Calculated properties

ωB97X-D3(BJ) run on YCl₃ + Al(C₂H₅)₃ → Y(C₂H₅)Cl₂ + Al(C₂H₅)₂Cl (gas-phase ligand exchange) finished: Y-C distance (new bond in the first product) = 2.28 Å, Y-C Mayer bond order (new bond in the first product) = 0.93, Hirshfeld charge on the Y in the first product = 0.78 e, Al-Cl distance (new bond in the second product) = 2.11 Å, Al-Cl Mayer bond order (new bond in the second product) = 1.14, Hirshfeld charge on the Al in the second product = 0.56 e